Task: estimate the HSE result for a neutral vacant Se site (Va<sub>Se</sub>) in Rb<sub>2</sub>FeSe<sub>2</sub>O<sub>6</sub> (R-3m) (44-atom host supercell).
Answer: calculated energy gap between occupied and unoccupied states 1.211 eV, total spin magnetic moment of the cell 20 μB and maximum atom-resolved spin moment 4.243 μB

Task: estimate the GGA-PBEsol result for BaMgO2 (Pnma).
Answer: calculated minimum vertical band gap 3.314 eV

Q: What does r²SCAN give for neutral antisite Ga on the Co sublattice (Ga<sub>Co</sub>) in BaCoGa<sub>4</sub> (Pmma) (24-atom host supercell)?
A: The mean density of states in a window of roughly ±0.4 eV centred on E<sub>F</sub> is 0.342 states/eV per atom.

Task: estimate the r²SCAN result for a neutral vacant C site (Va<sub>C</sub>) (site 3 of 4) in Ta<sub>6</sub>MoC<sub>7</sub> (C2/m) (42-atom host supercell).
Answer: average outward relaxation of the first-neighbor shell around the defect 0.084 angstrom and maximum change in position of a host atom 0.106 angstrom

Task: estimate the DFT-LDA result for an Ir substitutional on Ga (Ir<sub>Ga</sub>) in gallium antimonide-I (on 1 of 16 sublattice sites) (remark: doubtful: it includes the strain energy of another functional's geometry).
Answer: energy of substitution 1.71 eV

Q: What does DD-r2SCANH give for Bi<sub>2</sub>S<sub>3</sub>O<sub>12</sub> (C2/c)?
A: The calculated largest energy gap near the Fermi level is 7.677 eV and the calculated energy gap between occupied and unoccupied states is 7.677 eV.

Q: What does r²SCAN give for NaPoSeS (F222)?
A: The mean density of states in a window of roughly ±0.4 eV centred on E<sub>F</sub> is 0.225 states/eV per atom.

Q: What does HSE give for neutral antisite Te on the S sublattice (Te<sub>S</sub>) in a sheet of InGaSTe (36-atom supercell, elemental reference states)?
A: The defect formation enthalpy ΔH<sub>f</sub> is 0.34 eV.

Q: What does r²SCAN give for a neutral vacant Zn site (Va<sub>Zn</sub>) in SrIrNiZn (R3m) (32-atom host supercell)?
A: The mean density of states in a window of roughly ±0.4 eV centred on E<sub>F</sub> is 0.644 states/eV per atom.

Task: estimate the PBEsol+SOC result for SnPtO<sub>4</sub> (I4<sub>1</sub>md).
Answer: calculated largest energy gap near the Fermi level 0.769 eV and calculated energy gap between occupied and unoccupied states 0.769 eV

Task: estimate the HISS+SOC result for the (101) surface of LiLuS2 (I41/amd) (9.5 Å film).
Answer: ionization potential (IP) 6.89 eV

Q: What does GGA-PBEsol give for Mg<sub>4</sub>Zn<sub>3</sub>CdS<sub>8</sub> (P1)?
A: The V/N is 21.5 Å³ per atom.